Computed values

## gaseous SiMeCl3, name: trichloro(methyl)silane
binary-encounter-Bethe (BEB) theory on G0W0 levels//ωB97X-D3(BJ) results
remark: not checked against measurements
electron energy at the peak of the ionization cross section: 69 eV

## gaseous (CH2SiH2)2, name: 1,3-disilacyclobutane
binary-encounter-Bethe (BEB) theory on G0W0 levels//ωB97X-D3(BJ) results
remark: not checked against measurements
electron energy at the peak of the ionization cross section: 64 eV

## gaseous VH2, name: vanadium dihydride
binary-encounter-Bethe (BEB) theory on Hartree-Fock orbitals with an ωB97M-V threshold results
remark: not checked against measurements; its ionization threshold is unsure
electron energy at the peak of the ionization cross section: 62 eV

## gaseous SbMe2Ph, name: dimethyl(phenyl)antimony
binary-encounter-Bethe (BEB) theory on Hartree-Fock orbitals with an ωB97M-V threshold results
remark: not checked against measurements
electron energy at the peak of the ionization cross section: 68 eV